AuZn5 (space group No. 189), at 10 GPa
functional: r2SCAN+SOC
volume: 13.4 A^3/atom

Li3AuSe2 (space group R-3c)
functional: PBEsol
remark: without LO-TO splitting
ω_max(Γ): 319 cm^-1

Rb2PdF3Br (space group No. 38)
functional: PBEsol
formation energy per atom: -1.94 eV atom⁻¹

Ga2AlP2As (space group P3m1)
functional: PET-MAD-S 1.6 (machine-learned potential)
elastic constant C44: 39.68 GPa
VRH Poisson's ratio: 0.246
hardness (Vickers, empirical estimate): 6.840 GPa
vL (polycrystal): 5.818 km s⁻¹
transverse sound velocity vt of the polycrystalline aggregate: 3.377 km s⁻¹
Debye characteristic temperature from elastic data: 403.5 K